Simulation summary

[B3LYP-D4/C-PCM] fifth transition state in the aqueous cleavage of the B-N bond of B(NH2)2-NHB(NH2)2 (a cluster model of boron nitride) by acid hydrolysis with H3O⁺, 3 further explicit waters, etchant at 1 mol/L, associative path; at this point: H transfer: r(B–N_leaving) = 1.609 angstrom, imaginary frequency (absolute value) = 853 cm⁻¹